Computed values

1. rutile stannic oxide (P42/mnm), gold replacing tin, charge 0, spin 1/2, about C2h symmetry, nucleus: Sn with 6 O at 2.05 to 2.07 Å, 5.73 Å from the atom with the most spin, mean of 4 alike: DFT-HSE06 (remark: the isotropic part lacks core polarization) smallest-magnitude ¹¹⁹Sn A-tensor principal component 6.44 MHz, intermediate-magnitude principal component of the tin-119 hyperfine interaction 6.84 MHz, principal ¹¹⁹Sn hyperfine coupling constant of largest magnitude 7.26 MHz